Relaxed structures from a DFT study of Ga on Al's site near the interface of Al2O3 on GaN(0001)

They can include metastable forms and reference structures, such as a clean host or a free molecule. Learned potentials proposed many of the starting structures, and made any amorphous part.

A periodic cell (Al51Ga76H4N75O79, charge -4), relaxed in r2SCAN:
285
Lattice="11.4785 0 0 -0.4415 11.47 0 -0.3313 -0.3754 23.6772" pbc="T T T"
N 5.527 3.306 0.026
N 0.779 10.117 0.031
N 8.68 2.529 0.118
N 2.492 4.036 0.075
N 7.812 5.562 0.075
N 6.514 0.206 0.235
N 0.3 1.722 0.177
N 10.934 4.831 0.165
N 4.72 6.293 0.186
N 6.931 8.597 0.16
N 3.879 9.387 0.203
N 1.662 7.089 0.258
N 10.029 7.868 0.288
N 9.136 10.907 0.279
Ga 5.143 1.526 0.671
Ga 2.126 2.219 0.678
Ga 10.42 3.039 0.75
Ga 7.314 3.785 0.68
Ga 2.522 10.656 0.746
Ga 8.287 0.781 0.815
Ga 4.26 4.509 0.782
Ga 1.202 5.267 0.815
Ga 9.541 6.042 0.809
Ga 6.52 6.798 0.797
Ga 3.456 7.599 0.83
Ga 0.321 8.39 0.834
Ga 5.647 9.874 0.827
Ga 10.935 11.37 0.785
Ga 8.663 9.126 0.876
N 5.161 1.47 2.668
N 2.088 2.225 2.66
N 10.476 2.998 2.717
N 7.364 3.764 2.692
N 4.273 4.523 2.74
N 2.519 10.648 2.711
N 10.934 11.399 2.734
N 8.266 0.719 2.764
N 1.207 5.29 2.756
N 9.585 6.047 2.762
N 6.5 6.822 2.755
N 3.413 7.59 2.765
N 0.333 8.356 2.77
N 8.7 9.115 2.807
N 5.626 9.886 2.767
Ga 3.41 0.964 3.342
Ga 5.614 3.243 3.34
Ga 6.491 0.217 3.366
Ga 0.328 1.724 3.35
Ga 8.699 2.51 3.364
Ga 2.519 3.994 3.371
Ga 10.914 4.771 3.383
Ga 7.814 5.527 3.372
Ga 4.736 6.301 3.379
Ga 1.65 7.069 3.402
Ga 10.035 7.83 3.395
Ga 6.935 8.601 3.415
Ga 3.85 9.385 3.378
Ga 0.773 10.139 3.402
Ga 9.154 10.914 3.389
N 6.503 0.197 5.322
N 3.41 0.949 5.306
N 0.33 1.706 5.314
N 8.719 2.482 5.329
N 5.626 3.237 5.305
N 2.522 3.994 5.329
N 10.924 4.763 5.341
N 7.83 5.532 5.327
N 4.742 6.304 5.33
N 1.647 7.058 5.348
N 10.045 7.823 5.347
N 3.853 9.37 5.331
N 0.767 10.119 5.348
N 9.165 10.896 5.345
N 6.949 8.605 5.36
Ga 4.298 4.509 5.938
Ga 11.37 -0.071 5.992
Ga 8.271 0.696 5.973
Ga 5.172 1.46 5.958
Ga 2.086 2.21 5.978
Ga 10.489 2.975 5.978
Ga 7.389 3.749 5.963
Ga 1.206 5.272 5.991
Ga 9.595 6.036 5.975
Ga 6.514 6.811 5.965
Ga 3.414 7.581 5.963
Ga 0.328 8.334 5.994
Ga 8.73 9.108 5.984
Ga 5.619 9.889 5.974
Ga 2.529 10.642 5.978
N 8.275 0.673 7.935
N 5.166 1.455 7.912
N 2.085 2.2 7.941
N 10.501 2.956 7.942
N 7.399 3.741 7.92
N 4.307 4.512 7.885
N 9.596 6.024 7.929
N 6.53 6.82 7.912
N 3.413 7.578 7.913
N 0.335 8.315 7.949
N 8.753 9.096 7.938
N 5.62 9.894 7.927
N 2.522 10.63 7.93
N -0.094 -0.095 7.951
N 1.205 5.265 7.962
Ga 5.624 3.234 8.53
Ga 2.559 3.983 8.543
Ga 4.755 6.303 8.497
Ga 6.967 8.624 8.528
Ga 6.498 0.213 8.59
Ga 3.415 0.931 8.586
Ga 0.331 1.671 8.625
Ga 8.727 2.455 8.557
Ga 10.898 4.747 8.589
Ga 7.834 5.528 8.57
Ga 1.665 7.056 8.589
Ga 10.056 7.789 8.598
Ga 3.853 9.365 8.552
Ga 0.777 10.086 8.616
Ga 9.179 10.883 8.595
N 4.774 6.316 10.421
N 3.4 0.912 10.545
N 8.739 2.444 10.5
N 5.629 3.242 10.47
N 2.607 3.969 10.502
N 7.813 5.519 10.538
N 6.981 8.664 10.462
N 3.852 9.366 10.495
N 9.203 10.879 10.549
N 6.471 0.26 10.558
N 0.329 1.617 10.618
N 10.877 4.731 10.568
N 1.696 7.019 10.579
N 10.068 7.743 10.556
N 0.798 10.008 10.58
Ga 1.226 5.201 11.013
Ga 7.397 3.708 11.081
Ga 4.374 4.556 11.087
Ga 6.507 6.859 11.064
Ga 3.484 7.579 11.107
Ga 8.768 9.096 11.104
Ga 5.624 9.918 11.082
Ga 8.278 0.669 11.207
Ga 5.109 1.53 11.221
Ga 2.105 2.201 11.155
Ga 10.478 2.918 11.16
Ga 2.532 10.599 11.209
Ga 9.541 6.003 11.288
Ga 0.34 8.225 11.273
Ga -0.514 11.256 11.305
H 8.325 0.641 12.749
O 1.142 4.98 12.846
O 6.585 7.348 12.831
O 7.335 3.309 12.908
O 4.829 4.798 12.92
O 3.891 7.497 12.91
O 9.069 8.928 12.932
O 5.337 9.977 12.901
O 4.664 2.039 13.014
O 1.862 2.392 12.984
O 10.428 2.966 13.099
O -0.233 10.64 13.085
O 2.572 10.818 13.093
O 9.04 6.088 13.15
O 0.239 7.813 13.191
Al 8.146 7.617 13.66
Al 5.648 3.342 13.793
Al 0.584 3.507 13.794
Al 5.316 8.358 13.819
Al 8.776 2.853 13.924
Al 4.043 6.046 13.934
Al 0.85 6.323 13.951
Al 4.161 10.861 13.981
Al 10.58 9.156 14.074
Al 1.135 11.144 14.279
Al 3.017 2.357 14.368
O -0.257 5.182 14.837
O 2.445 6.174 14.768
O 6.976 8.566 14.829
O 8.742 1.313 14.863
Al 9.362 5.695 14.934
O 5.561 0.489 14.975
O 0.438 0.862 15.042
O 4.184 3.639 15.007
O 4.28 9.398 15
O 5.086 6.841 15.079
O 9.673 7.608 15.086
O 3.104 0.716 15.195
O 8.998 3.985 15.198
O 0.75 9.654 15.244
O 9.477 10.212 15.225
O 6.687 2.934 15.259
O 1.532 3.095 15.287
Al 10.233 0.459 15.441
Al 7.065 1.138 15.611
O 7.519 5.884 15.613
Al 7.997 9.554 15.91
Al 6.523 7.266 16.131
Al 7.492 4.183 16.325
O 7.166 10.955 16.448
Al 4.527 0.832 16.501
Al 2.424 6.48 16.512
Al 0.746 1.996 16.619
Al -0.133 5.062 16.649
Al 4.335 3.964 16.744
Al 4.102 9.136 16.689
O 2.62 8.198 16.841
O 9.741 5.803 16.901
O 0.737 6.547 16.852
Al 1.007 9.068 16.88
O 10.618 1.126 17.01
Al 9.656 7.584 17.021
O 7.975 8.16 17.018
O 6.175 1.355 17.222
O 3.853 2.356 17.294
O 0.263 3.581 17.43
O 5.903 4.518 17.388
O 3.211 5.205 17.43
O 5.351 8.025 17.366
O 10.803 8.881 17.4
O 3.993 10.738 17.464
O 8.452 3.879 17.82
Al 7.128 0.159 18
O 1.606 1.377 18.146
O 1.59 9.831 18.467
O 8.506 0.933 18.595
Al 10.231 0.829 18.699
Al 9.059 5.388 18.659
O 9.715 7.199 18.939
Al 3.275 2.298 18.973
Al 5.076 7.655 19.082
Al 10.271 9.316 19.07
O 8.638 9.85 19.08
Al 1.563 -0.058 19.215
Al 5.914 4.624 19.233
O 5.899 10.693 19.248
O -0.618 11.015 19.21
Ga 8.299 2.684 19.337
Al 0.259 3.504 19.294
O 10.738 5.008 19.34
O 2.132 3.666 19.4
Al 2.925 5.304 19.394
O 4.641 5.994 19.435
O 3.739 8.783 19.426
Al 4.105 10.621 19.391
O 10.526 2.302 19.537
O 1.675 6.638 19.451
O 3.436 0.585 19.63
O 4.796 3.262 19.705
O 7.523 5.351 19.715
Al 1.938 8.432 19.658
Al -0.205 6.674 19.795
Al 7.176 9.645 19.856
O 6.462 8.087 19.99
O 0.106 8.509 20.048
O 1.586 -0.3 21.11
O 0.502 3.724 21.318
O 3.045 5.149 21.319
O 3.96 10.587 21.339
O 9.273 0.712 21.549
O 5.811 4.757 21.542
O 10.755 6.355 21.532
O 2.012 8.634 21.479
O 6.492 1.819 21.631
O 3.343 2.289 21.566
Al 5.173 2.916 21.602
O 7.3 9.76 21.614
Al 3.166 0.456 21.67
O 8.925 4 21.702
Al 7.595 5.21 21.673
O 10.038 9.306 21.725
Al 8.217 2.094 21.827
Al 2.187 3.667 21.848
O 8.01 6.981 21.761
O 4.807 7.64 21.774
Al 0.449 9.604 21.76
Al 6.615 8.115 21.902
Al 10.581 4.563 21.967
Al 4.481 5.891 22.003
Al 3.635 8.987 22.033
Al 9.621 7.58 22.137
Al 8.787 10.582 22.106
H -0.115 1.319 22.833
H 6.22 -0.142 22.889
H 1.332 6.734 22.914
N 3.074 0.53 23.644

A periodic cell (Al51Ga76H4N75O79), relaxed in r2SCAN:
285
Lattice="11.4785 0 0 -0.4415 11.47 0 -0.3313 -0.3754 23.6772" pbc="T T T"
N 7.856 5.498 0.044
N 0.793 10.088 0.041
N 8.736 2.459 0.115
N 2.522 4.007 0.072
N 10.948 4.785 0.13
N 6.535 0.172 0.235
N 0.332 1.688 0.193
N 4.743 6.266 0.18
N 6.958 8.555 0.157
N 3.9 9.364 0.192
N 1.679 7.062 0.254
N 10.04 7.832 0.299
N 9.151 10.891 0.288
Ga 5.155 1.485 0.673
Ga 2.155 2.197 0.698
Ga 7.348 3.738 0.678
Ga 2.542 10.629 0.746
Ga 10.47 3.007 0.775
Ga 4.307 4.465 0.753
Ga 1.222 5.241 0.801
Ga 9.57 6.004 0.809
Ga 6.552 6.75 0.779
Ga 3.475 7.574 0.824
Ga 0.338 8.358 0.836
Ga 5.664 9.829 0.83
Ga 10.963 11.337 0.8
Ga 8.295 0.733 0.854
Ga 8.679 9.086 0.89
N 5.18 1.442 2.665
N 2.107 2.203 2.671
N 10.496 2.972 2.725
N 7.39 3.729 2.678
N 4.301 4.489 2.716
N 1.222 5.263 2.744
N 6.526 6.787 2.737
N 2.536 10.623 2.711
N 10.949 11.374 2.743
N 8.282 0.693 2.78
N 9.606 6.015 2.758
N 3.431 7.563 2.76
N 0.348 8.33 2.771
N 8.717 9.091 2.812
N 5.643 9.855 2.766
Ga 3.427 0.937 3.343
Ga 5.635 3.215 3.335
Ga 6.502 0.186 3.37
Ga 0.349 1.698 3.36
Ga 8.72 2.485 3.374
Ga 2.543 3.976 3.362
Ga 10.937 4.749 3.388
Ga 7.834 5.498 3.366
Ga 4.757 6.272 3.36
Ga 1.667 7.043 3.395
Ga 10.052 7.803 3.393
Ga 6.95 8.569 3.41
Ga 3.864 9.358 3.374
Ga 0.791 10.112 3.403
Ga 9.173 10.885 3.401
N 6.511 0.18 5.32
N 3.418 0.934 5.303
N 0.34 1.69 5.318
N 8.732 2.467 5.331
N 5.637 3.221 5.296
N 2.534 3.981 5.321
N 10.935 4.746 5.342
N 7.841 5.513 5.318
N 4.753 6.287 5.314
N 1.657 7.039 5.342
N 10.054 7.804 5.343
N 3.861 9.354 5.325
N 0.777 10.102 5.346
N 9.176 10.879 5.349
N 6.959 8.586 5.352
Ga 4.31 4.496 5.927
Ga 11.383 -0.088 5.991
Ga 8.28 0.679 5.968
Ga 5.18 1.445 5.95
Ga 2.097 2.197 5.973
Ga 10.501 2.96 5.979
Ga 7.399 3.734 5.959
Ga 1.217 5.257 5.987
Ga 9.603 6.02 5.969
Ga 6.524 6.793 5.955
Ga 3.425 7.564 5.951
Ga 0.337 8.317 5.988
Ga 8.738 9.089 5.978
Ga 5.628 9.869 5.963
Ga 2.537 10.626 5.973
N -0.086 -0.102 7.946
N 8.282 0.666 7.922
N 5.167 1.448 7.897
N 2.088 2.194 7.935
N 10.509 2.949 7.94
N 7.404 3.735 7.912
N 4.309 4.507 7.872
N 9.598 6.016 7.919
N 6.534 6.812 7.899
N 3.419 7.569 7.899
N 0.338 8.306 7.94
N 8.755 9.087 7.928
N 5.625 9.882 7.911
N 2.524 10.623 7.921
N 1.208 5.256 7.957
Ga 8.73 2.448 8.547
Ga 5.625 3.228 8.513
Ga 2.564 3.976 8.534
Ga 4.761 6.298 8.489
Ga 6.968 8.615 8.522
Ga 3.856 9.359 8.537
Ga 6.501 0.203 8.567
Ga 3.417 0.924 8.577
Ga 0.335 1.662 8.62
Ga 10.897 4.744 8.58
Ga 7.834 5.526 8.563
Ga 1.67 7.051 8.574
Ga 10.056 7.784 8.586
Ga 0.78 10.078 8.609
Ga 9.184 10.875 8.582
N 5.62 3.246 10.445
N 4.773 6.321 10.411
N 6.471 0.26 10.521
N 3.391 0.915 10.532
N 8.735 2.449 10.487
N 2.595 3.973 10.492
N 7.804 5.531 10.528
N 10.058 7.749 10.538
N 6.975 8.669 10.454
N 3.846 9.372 10.475
N 9.204 10.883 10.53
N 0.328 1.625 10.612
N 10.869 4.74 10.556
N 1.692 7.024 10.558
N 0.79 10.012 10.571
Ga 1.219 5.211 11.001
Ga 10.472 2.925 11.146
Ga 7.386 3.715 11.051
Ga 4.368 4.56 11.065
Ga 6.5 6.87 11.076
Ga 3.482 7.588 11.085
Ga 8.762 9.105 11.096
Ga 5.618 9.928 11.072
Ga 8.271 0.667 11.188
Ga 5.117 1.523 11.187
Ga 2.107 2.204 11.16
Ga 0.33 8.229 11.247
Ga 2.528 10.599 11.199
Ga 9.529 6.018 11.277
Ga -0.52 11.261 11.296
H 8.31 0.608 12.722
O 1.115 5.012 12.833
O 6.572 7.391 12.841
O 7.316 3.347 12.874
O 4.797 4.8 12.903
O 3.883 7.526 12.887
O 9.065 8.951 12.923
O 5.308 10.027 12.883
O 4.694 1.987 12.979
O 1.842 2.422 12.989
O 10.415 3 13.089
O 9.036 6.126 13.139
O 0.218 7.831 13.147
O -0.259 10.687 13.092
O 2.542 10.808 13.075
Al 5.615 3.334 13.749
Al 8.131 7.664 13.669
Al 0.563 3.553 13.778
Al 5.288 8.418 13.807
Al 8.745 2.913 13.89
Al 4.049 6.082 13.905
Al 0.853 6.369 13.927
Al 4.133 10.932 13.973
Al 10.564 9.177 14.07
Al 1.135 11.081 14.295
Al 2.961 2.351 14.39
O 2.447 6.195 14.741
O 8.693 1.345 14.765
O -0.258 5.242 14.849
O 6.961 8.644 14.85
Al 9.369 5.744 14.916
O 5.592 0.485 14.999
O 4.147 3.613 14.977
O 4.256 9.447 14.985
O 5.075 6.878 15.073
O 9.646 7.636 15.098
O 3.141 0.7 15.156
O 0.482 0.751 15.178
O 6.666 2.988 15.22
O 8.971 4.037 15.185
O 0.708 9.562 15.219
O 9.451 10.258 15.209
Al 10.2 0.508 15.349
O 1.459 3.099 15.296
Al 7.063 1.189 15.596
O 7.535 5.978 15.642
Al 7.966 9.661 15.931
Al 6.498 7.346 16.126
Al 7.433 4.262 16.259
Al 4.543 0.858 16.492
Al 2.467 6.53 16.475
Al 0.716 2.015 16.607
O 7.276 11.109 16.57
Al 4.313 3.975 16.706
Al -0.107 5.165 16.652
Al 4.098 9.194 16.676
O 10.417 1.492 16.797
O 0.757 6.673 16.815
O 2.649 8.23 16.847
Al 0.961 8.967 16.869
O 9.755 5.854 16.962
Al 9.6 7.634 17.016
O 7.961 8.295 17.079
O 6.179 1.464 17.209
O 3.829 2.37 17.267
O 5.89 4.555 17.341
O 3.186 5.218 17.4
O 5.346 8.082 17.361
O 10.738 8.92 17.434
O 0.153 3.645 17.478
O 4.007 10.784 17.474
O 8.431 3.908 17.771
Ga 9.516 2.5 17.985
Al 7.139 0.361 18.087
O 1.557 1.402 18.11
O 1.541 9.821 18.451
Al 9.045 5.411 18.71
O 8.477 1.161 18.808
Al 3.291 2.31 18.952
O 9.674 7.23 19.014
Al 5.072 7.687 19.069
Al 10.277 9.33 19.112
Al 1.547 -0.037 19.175
Al 5.883 4.643 19.174
O 5.912 10.791 19.266
O -0.622 11.043 19.289
Al 0.325 3.503 19.363
O 2.154 3.679 19.375
O 10.7 4.978 19.423
Al 2.921 5.331 19.375
O 4.638 6.017 19.4
O 1.651 6.644 19.44
O 3.745 8.82 19.434
O 8.693 10.125 19.385
Al 4.101 10.657 19.378
O 10.598 2.216 19.503
O 3.4 0.597 19.606
Al 1.936 8.45 19.649
Al 9.883 0.525 19.694
O 4.815 3.27 19.661
O 7.514 5.229 19.716
Al -0.215 6.679 19.832
O 6.497 8.098 19.948
Al 7.122 9.688 19.878
O 0.101 8.509 20.084
O 1.582 -0.291 21.128
O 6.729 2.083 21.349
O 0.532 3.651 21.304
O 3.038 5.156 21.304
O 3.978 10.621 21.337
O 9.342 0.642 21.427
Al 5.236 2.942 21.547
O 5.792 4.773 21.545
O 2.033 8.64 21.472
O 3.405 2.289 21.553
O 8.954 3.861 21.579
O 10.769 6.317 21.562
O 7.24 9.763 21.648
Al 3.16 0.459 21.675
Al 7.588 5.135 21.654
O 8.014 6.924 21.736
O 4.825 7.641 21.748
O 10.027 9.265 21.756
Al 0.473 9.591 21.77
Al 8.343 2.136 21.905
Al 2.233 3.651 21.853
Al 10.599 4.518 21.928
Al 6.626 8.073 21.897
Al 4.471 5.898 21.999
Al 3.658 9.001 22.014
Al 8.766 10.483 22.146
Al 9.62 7.53 22.152
H -0.026 1.291 22.849
H 6.24 -0.233 22.891
H 1.348 6.714 22.911
N 3.087 0.512 23.651
N 5.256 2.865 23.653

A periodic cell (Al51Ga76H4N75O79, charge -1, net moment 1 μB), relaxed in r2SCAN:
285
Lattice="11.4785 0 0 -0.4415 11.47 0 -0.3313 -0.3754 23.6772" pbc="T T T"
N 7.858 5.498 0.035
N 0.794 10.088 0.033
N 8.736 2.458 0.108
N 2.522 4.006 0.068
N 10.949 4.785 0.127
N 6.536 0.173 0.229
N 0.333 1.689 0.186
N 4.745 6.265 0.174
N 1.681 7.062 0.248
N 6.959 8.555 0.152
N 3.902 9.364 0.189
N 10.042 7.833 0.293
N 9.153 10.891 0.284
Ga 5.156 1.485 0.672
Ga 2.156 2.195 0.698
Ga 7.349 3.739 0.677
Ga 2.543 10.629 0.747
Ga 10.47 3.007 0.774
Ga 4.308 4.465 0.751
Ga 1.223 5.241 0.802
Ga 9.57 6.005 0.808
Ga 6.553 6.75 0.778
Ga 3.476 7.573 0.824
Ga 0.34 8.358 0.835
Ga 5.666 9.83 0.831
Ga 10.965 11.338 0.8
Ga 8.295 0.733 0.853
Ga 8.68 9.086 0.89
N 5.18 1.443 2.66
N 2.107 2.202 2.668
N 10.495 2.972 2.721
N 7.39 3.73 2.673
N 4.302 4.489 2.711
N 1.222 5.263 2.741
N 6.526 6.787 2.734
N 2.536 10.623 2.708
N 10.949 11.374 2.74
N 8.282 0.693 2.777
N 9.605 6.016 2.754
N 3.432 7.563 2.757
N 0.348 8.331 2.767
N 8.717 9.092 2.81
N 5.644 9.856 2.764
Ga 3.427 0.937 3.344
Ga 5.635 3.215 3.336
Ga 6.502 0.187 3.372
Ga 0.349 1.698 3.361
Ga 8.719 2.485 3.376
Ga 2.543 3.975 3.362
Ga 10.936 4.749 3.389
Ga 7.834 5.497 3.368
Ga 4.757 6.271 3.362
Ga 1.667 7.043 3.396
Ga 10.053 7.803 3.395
Ga 6.95 8.569 3.412
Ga 3.864 9.358 3.377
Ga 0.791 10.112 3.404
Ga 9.173 10.885 3.403
N 6.511 0.179 5.321
N 3.419 0.933 5.304
N 0.34 1.69 5.319
N 8.731 2.467 5.332
N 5.637 3.22 5.297
N 2.534 3.98 5.321
N 10.935 4.746 5.341
N 7.841 5.512 5.319
N 4.753 6.286 5.315
N 1.657 7.039 5.342
N 10.054 7.804 5.344
N 3.861 9.353 5.327
N 0.776 10.102 5.347
N 9.175 10.878 5.35
N 6.958 8.585 5.353
Ga 4.309 4.495 5.931
Ga 11.382 -0.088 5.993
Ga 8.28 0.678 5.972
Ga 5.18 1.445 5.953
Ga 2.097 2.197 5.975
Ga 10.5 2.96 5.981
Ga 7.398 3.734 5.963
Ga 1.217 5.256 5.988
Ga 9.603 6.019 5.972
Ga 6.523 6.792 5.958
Ga 3.425 7.563 5.954
Ga 0.337 8.316 5.991
Ga 8.737 9.089 5.982
Ga 5.627 9.869 5.968
Ga 2.537 10.625 5.976
N -0.088 -0.103 7.949
N 8.28 0.666 7.928
N 5.166 1.448 7.903
N 2.087 2.193 7.938
N 10.505 2.949 7.943
N 7.402 3.735 7.918
N 4.308 4.507 7.878
N 9.597 6.015 7.924
N 6.532 6.812 7.904
N 3.417 7.569 7.904
N 0.337 8.306 7.945
N 8.754 9.087 7.933
N 5.623 9.883 7.918
N 2.523 10.622 7.925
N 1.207 5.256 7.96
Ga 5.623 3.227 8.519
Ga 2.562 3.976 8.537
Ga 4.759 6.298 8.492
Ga 6.967 8.616 8.526
Ga 3.855 9.358 8.541
Ga 6.499 0.204 8.574
Ga 3.415 0.923 8.579
Ga 0.334 1.663 8.621
Ga 8.728 2.447 8.552
Ga 10.897 4.743 8.584
Ga 7.833 5.526 8.567
Ga 1.668 7.05 8.578
Ga 10.055 7.783 8.59
Ga 0.778 10.078 8.612
Ga 9.182 10.875 8.586
N 4.771 6.321 10.417
N 6.466 0.261 10.533
N 3.391 0.913 10.539
N 8.732 2.447 10.495
N 5.618 3.244 10.457
N 2.595 3.971 10.498
N 7.803 5.53 10.536
N 10.056 7.748 10.546
N 6.973 8.669 10.462
N 3.845 9.37 10.482
N 9.202 10.882 10.536
N 0.325 1.622 10.616
N 10.867 4.738 10.564
N 1.69 7.022 10.567
N 0.788 10.011 10.578
Ga 1.218 5.207 11.004
Ga 10.471 2.923 11.148
Ga 7.386 3.714 11.056
Ga 4.365 4.561 11.07
Ga 6.498 6.871 11.078
Ga 3.479 7.587 11.091
Ga 8.761 9.104 11.098
Ga 5.615 9.928 11.076
Ga 8.269 0.666 11.193
Ga 5.109 1.525 11.197
Ga 2.102 2.202 11.155
Ga 2.525 10.597 11.201
Ga 9.528 6.015 11.282
Ga 0.329 8.227 11.251
Ga -0.521 11.26 11.299
H 8.304 0.607 12.728
O 1.119 5.003 12.841
O 6.566 7.39 12.847
O 7.314 3.344 12.883
O 4.803 4.807 12.909
O 3.879 7.526 12.897
O 9.062 8.952 12.93
O 5.307 10.023 12.891
O 4.671 2.005 12.999
O 1.843 2.408 12.988
O 10.418 2.993 13.101
O -0.261 10.682 13.099
O 2.543 10.806 13.083
O 9.027 6.127 13.15
O 0.214 7.828 13.159
Al 8.126 7.664 13.669
Al 5.618 3.346 13.756
Al 0.573 3.537 13.776
Al 5.285 8.414 13.81
Al 8.749 2.913 13.893
Al 4.045 6.08 13.913
Al 0.849 6.362 13.928
Al 4.132 10.923 13.979
Al 10.563 9.174 14.071
Al 1.134 11.081 14.293
Al 2.988 2.347 14.367
O 2.441 6.196 14.749
O 8.692 1.347 14.772
O -0.264 5.248 14.856
Al 9.366 5.745 14.921
O 6.96 8.641 14.856
O 5.593 0.482 14.999
O 4.149 3.626 14.984
O 4.255 9.443 14.992
O 5.072 6.875 15.081
O 9.645 7.638 15.107
O 3.145 0.702 15.162
O 0.484 0.753 15.175
O 6.662 2.987 15.23
O 8.967 4.038 15.19
O 0.711 9.567 15.226
O 9.452 10.258 15.215
Al 10.203 0.508 15.345
O 1.472 3.097 15.294
Al 7.062 1.189 15.597
O 7.531 5.976 15.653
Al 7.968 9.659 15.933
Al 6.496 7.345 16.131
Al 7.432 4.26 16.267
Al 4.541 0.858 16.493
Al 2.46 6.527 16.483
Al 0.724 2.013 16.6
O 7.273 11.106 16.57
Al 4.314 3.976 16.712
Al -0.113 5.161 16.655
Al 4.095 9.19 16.682
O 10.423 1.486 16.796
O 0.755 6.661 16.837
O 2.644 8.228 16.853
Al 0.963 8.979 16.875
O 9.751 5.854 16.966
Al 9.602 7.635 17.019
O 7.961 8.296 17.084
O 6.178 1.46 17.211
O 3.832 2.371 17.272
O 5.892 4.553 17.351
O 3.189 5.219 17.406
O 5.346 8.081 17.365
O 10.74 8.921 17.437
O 0.149 3.638 17.474
O 4.008 10.783 17.474
O 8.433 3.905 17.776
Ga 9.524 2.5 17.98
Al 7.142 0.359 18.086
O 1.557 1.399 18.107
O 1.545 9.826 18.452
Al 9.047 5.411 18.71
O 8.481 1.161 18.801
Al 3.299 2.312 18.958
O 9.677 7.234 19.016
Al 5.073 7.686 19.073
Al 10.276 9.326 19.117
Al 1.548 -0.034 19.177
Al 5.886 4.645 19.185
O 5.913 10.791 19.265
O -0.621 11.04 19.29
Al 0.328 3.502 19.361
O 2.155 3.679 19.367
O 10.707 4.98 19.411
Al 2.924 5.33 19.376
O 4.64 6.018 19.402
O 1.658 6.644 19.444
O 3.747 8.821 19.427
O 8.692 10.126 19.373
Al 4.103 10.658 19.378
O 10.601 2.214 19.502
O 3.403 0.598 19.602
Al 1.941 8.451 19.648
Al 9.884 0.524 19.69
O 4.816 3.271 19.662
O 7.518 5.233 19.714
Al -0.209 6.679 19.828
O 6.501 8.098 19.945
Al 7.125 9.687 19.875
O 0.108 8.507 20.08
O 1.585 -0.291 21.123
O 6.733 2.087 21.337
O 0.534 3.655 21.297
O 3.042 5.152 21.3
O 3.98 10.621 21.331
O 9.341 0.64 21.42
O 3.402 2.288 21.544
O 5.796 4.775 21.533
O 2.038 8.643 21.468
Al 5.239 2.941 21.552
O 8.959 3.862 21.571
O 10.77 6.316 21.555
O 7.244 9.763 21.643
Al 3.161 0.459 21.676
Al 7.593 5.137 21.658
O 8.017 6.926 21.73
O 4.826 7.642 21.739
O 10.027 9.266 21.743
Al 0.477 9.592 21.77
Al 8.345 2.137 21.901
Al 2.233 3.65 21.855
Al 10.602 4.518 21.931
Al 6.628 8.073 21.898
Al 4.473 5.898 21.996
Al 3.661 9.002 22.016
Al 9.623 7.531 22.149
Al 8.769 10.484 22.146
H -0.024 1.291 22.842
H 6.24 -0.234 22.885
H 1.351 6.713 22.905
N 3.089 0.511 23.644
N 5.257 2.866 23.641
